Relaxed structures from a DFT study of N on O's site near the interface of amorphous HfO2 on amorphous InGaZn4O7

They can include metastable forms and reference structures, such as a clean host or a free molecule. Learned potentials proposed many of the starting structures, and made any amorphous part.

A periodic cell (Ga22Hf80In22NO313Zn88, charge +5), relaxed in HSE06:
526
Lattice="11 11 0 -11 11 0 0 0 26.5684" pbc="T T T"
O -6.791 8.813 0.051
O 4.334 8.622 0.171
O -0.002 7.194 0.537
O 0.116 18.114 0.483
O 2.999 6.472 0.598
O 3.045 17.512 0.568
In 1.594 2.573 0.921
O 6.705 8.937 0.921
O -4.245 8.97 0.859
O -1.339 9.512 0.855
In 1.505 13.393 0.927
O -1.29 20.479 0.977
Zn -3.61 7.126 1.111
Zn 0.15 10.759 1.073
Zn -3.585 18.131 1.087
Zn 0.006 21.919 1.064
O -9.098 10.067 1.164
O -4.82 5.635 1.33
O -4.821 16.626 1.29
Zn 5.969 12.804 1.401
Zn -5.045 12.857 1.403
O 1.281 4.514 1.478
Zn 2.837 8.346 1.482
Zn -8.095 8.405 1.502
O 1.383 15.384 1.53
O 1.813 9.924 1.594
In -3.054 10.529 1.603
In 7.927 10.454 1.598
O -5.719 10.996 1.624
O 5.148 11.008 1.567
Zn 4.426 6.03 1.989
Zn 4.44 17.02 1.977
O -0.103 1.615 2.082
O -0.129 12.549 2.054
Zn -0.793 7.944 2.202
Zn 3.309 10.999 2.247
Zn -7.591 11.12 2.159
Zn -0.796 18.885 2.199
O 7.83 12.391 2.309
O -3.181 12.434 2.366
O 5.352 14.291 2.425
Zn -5.426 9.113 2.544
O 2.647 12.809 2.541
O -8.326 12.871 2.523
Zn -4.063 4.364 2.629
Zn 5.544 9.071 2.559
O -5.608 14.289 2.55
O -2.085 4.106 2.677
O -2.089 15.119 2.681
Zn -4.072 15.405 2.685
Ga -1.699 2.348 2.789
O -2.53 7.247 2.764
Ga -1.685 13.358 2.8
O -2.526 18.207 2.761
O -6.794 7.827 2.851
O 4.197 7.788 2.901
Zn 1.482 5.17 3.26
Zn 1.482 16.135 3.274
O 3.465 5.41 3.623
O 0.125 6.507 3.648
O -3.933 9.915 3.583
O 7.054 9.897 3.58
O 3.47 16.418 3.588
O 0.138 17.498 3.644
In 3.78 14.205 3.708
Zn 0.992 1.862 3.776
Zn 1.001 12.83 3.778
In -7.218 14.234 3.779
O -0.726 9.166 3.93
O -0.704 20.155 3.931
O -7.024 10.567 4.004
In -1.936 5.678 4.102
O 4.012 10.526 4.068
In -1.947 16.694 4.135
Zn -2.751 8.644 4.428
Zn -5.21 11.228 4.372
Zn 5.817 11.196 4.383
O -1.034 1.863 4.524
O 1.755 3.533 4.45
Zn 8.268 8.711 4.516
O -1.013 12.876 4.526
O 1.78 14.508 4.467
O 2.186 19.362 4.547
O -3.898 4.858 4.555
Ga 3.619 7.023 4.645
O 2.19 8.321 4.625
O -3.898 15.871 4.62
Ga 3.588 18.022 4.619
Zn 10.177 10.932 4.733
Ga 0.404 7.935 4.787
Zn -0.852 10.933 4.752
Ga 0.413 18.928 4.794
O -5.951 13.072 5.041
O 5.078 13.052 4.968
O -9.711 11.299 5.122
O 1.284 11.275 5.127
Ga -8.258 10.022 5.187
Ga 2.738 9.995 5.206
Zn 6.427 14.337 5.447
Zn -4.59 14.355 5.513
O -2.696 7.152 5.646
O -5.932 7.386 5.645
O 5.066 7.374 5.719
O -2.693 18.171 5.684
O -0.917 4.935 5.84
Zn 1.066 15.65 5.932
O -0.931 15.948 5.87
Zn 1.073 4.652 5.951
Zn -4.46 6.127 6.005
Zn -1.401 3.047 6.107
O -2.088 10.407 6.141
O 8.908 10.367 6.084
Zn -1.424 14.048 6.122
Zn -4.461 17.132 6.091
O 2.406 17.096 6.18
O 2.406 6.059 6.289
O -4.984 10.85 6.371
O 6.059 10.822 6.385
O 0.087 7.899 6.588
O 0.106 18.912 6.597
Ga 1.208 1.306 6.702
Zn -5.603 8.973 6.698
Ga 1.2 12.321 6.675
Zn 4.704 12.266 6.707
O 7.803 13.401 6.716
Zn 5.378 8.974 6.763
Zn -6.311 12.318 6.787
O -3.218 13.406 6.766
O 5.415 15.501 6.816
O -7.703 9.461 6.889
O 3.298 9.468 6.916
O 0.466 13.961 6.932
O -5.617 15.492 6.907
O 0.485 2.951 6.953
Ga -3.312 11.494 6.959
Ga 7.724 11.489 6.963
In -1.502 6.52 7.3
In -1.521 17.537 7.343
Zn -0.804 9.534 7.374
O -8.12 12.081 7.436
O 2.885 12.102 7.402
Zn 3.756 16.277 7.355
Zn -0.837 20.547 7.377
Zn 3.729 5.27 7.513
Zn 2.012 18.657 7.522
Zn 2.001 7.626 7.575
O 0.14 11.259 7.74
O 0.179 0.216 7.773
O -3.305 5.474 7.936
O -3.351 16.512 8.022
O -4.624 8.313 8.307
In 6.648 14.621 8.344
O 6.359 8.335 8.382
O 5.331 12.985 8.403
Ga -8.31 10.411 8.502
Ga 2.639 10.425 8.475
O -5.76 13.012 8.543
In -4.413 14.648 8.45
O -0.331 5.507 8.744
O 7.985 11.235 8.739
Zn 0.655 14.858 8.72
O 2.635 15.107 8.731
O 3.534 17.857 8.733
Zn 0.665 3.842 8.755
O -1.616 8.357 8.752
O -3.331 11.239 8.774
O -0.274 16.57 8.762
O -1.589 19.354 8.774
O 2.636 4.1 8.928
O 3.501 6.855 8.875
O 1.449 9.047 8.864
O 1.538 20.006 8.915
Zn 3.35 13.333 9.083
Zn -7.668 13.304 9.271
Zn -6.347 8.311 9.353
Ga 0.309 0.853 9.505
In -4.209 6.422 9.514
Zn 4.631 8.334 9.463
Ga 0.223 11.904 9.469
O -6.765 10.19 9.623
O 4.152 10.209 9.611
Zn -5.249 11.504 9.623
In -4.264 17.457 9.628
In -3.295 9.323 9.782
In 7.701 9.369 9.774
Zn 5.572 11.66 9.778
O 2.027 11.761 9.836
O -0.301 13.588 9.833
O -0.206 2.529 9.887
O -8.887 11.705 9.884
O 5.392 15.882 9.923
O -5.634 15.873 10.071
In -0.105 8.909 10.284
In 3.339 16.452 10.266
In -0.055 19.865 10.274
O -0.922 10.853 10.395
Zn 8.279 12.339 10.384
O -3.642 14.086 10.427
O 7.416 14.113 10.351
In 3.315 5.461 10.461
Ga -0.753 5.869 10.465
O 10.275 10.796 10.525
Zn -2.766 12.318 10.469
Ga -0.724 16.884 10.481
O -4.906 7.932 10.78
O -2.598 6.088 10.884
O 6.016 7.966 10.883
O 4.208 12.968 10.852
O -2.573 17.094 10.889
O 6.878 10.98 11.014
O 0.48 7.087 11.054
O -4.125 10.94 11.146
O -6.932 13.021 11.133
Zn 5.609 14.339 11.232
O 0.443 18.106 11.212
Zn -5.441 14.305 11.38
O -2.119 8.837 11.496
O 8.873 8.892 11.525
In 3.254 10.908 11.487
Zn -2.603 4.244 11.649
In -7.6 10.896 11.575
Zn -2.585 15.236 11.627
O -0.598 4.508 11.739
Zn -0.209 2.574 11.835
Zn -0.227 13.639 11.785
O 2.421 15.435 11.826
O -0.582 15.556 11.767
O 1.522 9.774 11.926
O 3.671 17.873 11.948
O -9.326 9.75 12.033
O 2.29 4.526 12.093
O 3.663 6.872 12.084
Zn 2.005 7.918 12.098
Zn -1.657 10.591 12.24
Zn 2.812 13.601 12.244
Zn 9.452 10.582 12.307
O -1.919 12.596 12.317
O 9.097 12.558 12.261
Zn 2.023 18.877 12.282
Ga -5.831 7.878 12.382
Zn -2.814 7.357 12.526
Zn -8.258 13.592 12.484
Zn -2.737 18.372 12.508
Ga 5.11 7.935 12.577
O 4.676 9.757 12.599
O -6.332 9.595 12.699
Zn 6.404 10.722 12.86
Zn 0.597 5.414 13.017
Zn -4.711 10.731 12.998
O 1.067 12.868 12.961
O 5.156 14.931 13.02
O 0.981 1.742 13.174
O -5.889 14.966 13.194
Zn 3.539 16.167 13.238
Zn 0.28 16.625 13.185
O 3.676 12.065 13.294
O 6.522 7.022 13.407
O -4.627 7.057 13.504
O -2.851 4.084 13.582
Zn 3.474 5.082 13.609
Zn -9.92 10.746 13.625
O -7.261 11.838 13.568
O -2.856 15.078 13.558
O 1.315 7.119 13.723
Zn 0.963 10.883 13.662
O 6.579 12.539 13.694
O -4.495 12.575 13.834
Ga 8.276 13.243 13.804
O -1.54 6.718 13.854
O -0.882 10.004 13.905
Ga -2.776 13.244 13.86
Zn -4.552 16.077 13.934
O -1.478 17.638 13.879
O 1.302 18.178 13.954
Zn -4.612 5.012 14.071
O -0.822 21.011 14.064
Zn -0.317 8.153 14.258
O 7.129 9.595 14.309
O -3.914 9.61 14.404
O 2.937 3.148 14.452
Zn 4.06 10.262 14.534
Hf 4.853 13.222 14.505
Zn -0.371 19.134 14.469
O 3.025 14.268 14.633
O -0.034 4.305 14.664
O 4.484 8.176 14.652
Hf -6.201 13.22 14.744
O -0.108 15.254 14.661
O 2.17 9.781 14.816
Zn -7.054 10.271 14.848
Hf 1.143 13.698 14.939
O 3.334 16.848 14.964
Hf 1.096 2.727 15.066
O -9.008 9.907 15.16
O -1.807 12.496 15.231
O 9.297 12.529 15.152
Hf -1.73 5.324 15.29
Hf 2.515 7.747 15.305
O -6.659 8.376 15.329
Hf -1.812 16.189 15.317
O 3.075 5.794 15.397
Hf -2.316 10.373 15.441
Hf 6.477 7.817 15.475
Hf 8.634 10.286 15.463
O -3.706 5.946 15.583
Hf -4.52 7.895 15.6
O 0.905 11.888 15.573
O -3.794 16.87 15.584
Hf 2.48 18.594 15.69
O 5.337 14.817 15.77
O 4.734 11.677 15.866
O 0.592 8.004 16.077
O -5.898 14.794 16.075
O -2.572 19.305 16.123
O -2.6 8.406 16.233
O -6.277 11.768 16.183
O -2.906 14.719 16.215
O 0.73 1.227 16.308
O -2.732 3.836 16.257
O 0.459 19.137 16.32
O 7.489 11.565 16.53
Hf 3.423 15.55 16.527
O -0.774 10.051 16.654
O -3.532 11.459 16.704
Hf 1.302 10.288 16.812
O 1.752 14.36 16.79
O 1.913 3.413 16.865
O 5.832 9.118 16.921
O 5.345 6.566 16.976
Hf -9.985 10.279 16.954
Hf 3.425 4.743 17.087
O -1.168 6.083 17.091
O -5.446 6.564 17.076
O 2.88 8.763 17.067
O 9.872 10.039 17.108
Hf 8.804 13.136 17.124
O -1.411 16.986 17.091
Hf -4.403 4.731 17.325
O -5.116 9.177 17.265
Hf -2.337 13.087 17.267
O 2.872 17.361 17.302
Hf -4.412 15.736 17.361
Hf -0.904 8.104 17.454
Hf 5.759 11.073 17.536
O -8.347 8.919 17.554
Hf -1.012 18.894 17.68
Hf -5.224 11.1 17.797
O 1.919 11.726 18.025
O -0.824 14.485 18.036
Hf -6.522 7.862 18.127
Hf 4.429 7.968 18.083
O -0.717 3.541 18.168
O 4.677 15.234 18.201
O 7.275 13.791 18.275
O -0.868 1.137 18.374
Hf 0.981 2.219 18.381
O 2.925 6.276 18.352
O -9.13 11.365 18.443
O -0.937 12.035 18.366
O -3.735 13.954 18.432
Hf 0.868 13.32 18.46
O -6.095 15.404 18.495
O 0.48 9.3 18.562
O -3.295 5.662 18.715
O 4.606 9.905 18.836
O -3.38 16.816 18.886
O 0.283 20.322 18.931
O 7.398 11.097 18.965
O 0.107 17.511 19.033
Hf -1.387 5.229 19.067
O -2.139 8.708 19.057
O 5.052 12.465 19.063
O -6.678 9.97 19.205
O -3.646 11.342 19.197
O 2.122 14.86 19.229
Hf -1.46 16.041 19.187
O -2.386 19.561 19.183
O 2.33 3.802 19.297
O 0.154 6.77 19.311
Hf 9.287 10.589 19.313
O -5.946 12.629 19.336
Hf -8.808 9.339 19.622
Hf -1.778 10.709 19.66
O 3.208 18.33 19.716
O 5.494 7.498 19.796
O -5.219 7.623 19.79
Hf 4.046 14.288 19.912
Hf 1.67 16.649 20.047
Hf 1.782 5.673 20.051
Hf 7.071 12.884 20.111
Hf -6.738 14.463 20.117
Hf -3.323 7.833 20.437
Hf 0.962 8.829 20.384
Hf 4.269 10.992 20.42
Hf -3.509 18.38 20.373
O 0.719 2.033 20.469
O 2.335 10.312 20.542
O 0.641 12.942 20.481
Hf -3.811 13.155 20.49
O -2.335 14.675 20.528
O -2.605 3.63 20.711
O -0.148 4.639 20.701
O 2.568 7.577 20.673
O 8.924 12.144 20.706
O -0.058 15.567 20.73
Hf -6.562 11.249 20.778
O 5.826 14.426 20.8
O -2.199 6.298 21.004
O -8.592 10.838 20.971
O -2.065 12.203 20.984
O 3.273 12.693 21.038
O -1.879 17.438 20.993
O -0.2 10.381 21.055
O -5.049 14.727 21.123
O 3.426 15.938 21.11
O 3.558 5.168 21.237
Hf -0.915 2.725 21.401
O -2.69 9.611 21.4
O 9.738 9.946 21.44
O 6.021 11.563 21.351
Hf -6.454 7.615 21.511
O -7.368 13.045 21.513
O 2.366 19.462 21.547
Hf 4.475 7.445 21.559
O -4.79 11.658 21.606
Hf -0.872 13.725 21.558
N -0.272 20.231 21.61
O 4.62 9.443 21.823
Hf 1.583 11.714 21.832
O -6.268 9.597 21.961
Hf -3.951 4.439 22.099
O -0.158 7.982 22.074
O 7.249 8.581 22.094
Hf -9.161 12.344 22.089
O 1.238 17.086 22.084
O -4.368 8.12 22.226
O 1.311 5.897 22.318
O 6.08 6.342 22.255
O -5.16 5.961 22.404
Hf -0.805 5.853 22.46
Hf -0.832 16.733 22.524
O 0.2 20.416 22.75
O -3.449 13.664 22.771
O -0.116 1.266 22.871
Hf -1.155 9.98 22.911
Hf -4.412 10.12 22.873
Hf 6.277 10.282 22.884
O 1.575 9.749 22.953
O -0.152 12.157 22.987
O 1.529 14.394 23.014
Hf -4.455 15.377 23.034
O 1.726 3.208 23.068
O -0.803 3.836 23.12
Hf 2.928 15.741 23.089
Hf 2.898 4.788 23.183
O -0.915 14.879 23.23
O 3.662 18.01 23.247
Hf 1.672 18.739 23.211
O 3.509 7.141 23.295
O 7.122 13.989 23.313
Hf 1.461 7.733 23.447
O 7.879 11.374 23.41
O -2.652 5.619 23.48
O -2.736 16.722 23.476
O -2.723 11.054 23.628
O 2.404 12.033 23.742
O 4.306 14.542 23.673
O -6.37 14.782 23.697
O -2.331 8.47 23.932
Hf 9.687 10.857 23.896
O -8.563 11.696 23.941
Hf -4.004 7.11 24.035
O -0.226 18.103 24.019
Hf 7.226 7.429 24.086
O 8.698 9.012 24.299
O -5.341 11.627 24.319
O 5.488 11.598 24.328
O -0.105 6.782 24.459
O 5.776 8.902 24.478
Hf 0.444 13.545 24.549
Hf 0.307 2.659 24.62
O -5.046 8.914 24.574
O -0.184 9.65 24.739
Hf -3.316 12.677 24.693
O -8.614 8.696 24.816
Hf 3.964 13.003 24.845
O 2.262 16.9 24.766
O 2.391 5.771 24.856
Hf -6.939 13.056 24.9
O -1.498 1.566 24.993
O 5.686 6.218 24.999
Hf 1.833 10.493 24.964
Hf 7.379 12.898 24.972
O -3.77 14.785 25.013
Zn -1.915 15.312 25.071
O -5.422 6.181 25.228
O 2.244 8.484 25.171
O -1.514 13.193 25.183
O 0.006 20.917 25.218
Zn -2.013 4.92 25.371
Hf 3.953 7.234 25.413
Hf -7.102 7.26 25.389
O 2.341 3.055 25.547
Hf -8.959 10.522 25.609
O -0.166 4.251 25.726
Hf -1.203 8.164 25.665
O 2.313 14.009 25.697
O -0.073 15.306 25.659
Hf -1.036 19.178 25.675
O -2.731 6.802 25.895
O 3.524 11.126 25.905
O -2.693 18.037 25.869
O -3.212 3.617 25.97
O 0.77 11.896 26.032
Hf -5.437 10.287 26.126
O -7.231 11.433 26.132
O 5.452 13.569 26.125
O 0.814 1.139 26.172
Hf 5.413 10.245 26.168
Zn -5.061 15.58 26.238
O 7.195 11.323 26.335
O -5.82 13.759 26.334
Zn 6.077 15.508 26.26
O -3.753 11.513 26.372
Hf 1.121 5.702 26.456
Hf 1.22 16.555 26.513
